Task: estimate the GLLB-SC result for tetragonal MgHgSi2P4 (I-4, no. 82).
Answer: calculated band gap 2.59 eV

Task: estimate the TASK result for orthorhombic CN (Pnnm, no. 58).
Answer: calculated band gap 4.20 eV

Q: What does GGA-PBEsol give for In2AlBN4 (I-4) (+1% uniaxial strain along [110])?
A: The calculated band gap is 1.39 eV.

Task: estimate the B1WC result for ZrSn2S4Se2 (P3m1) (at 4 GPa).
Answer: calculated band gap 1.18 eV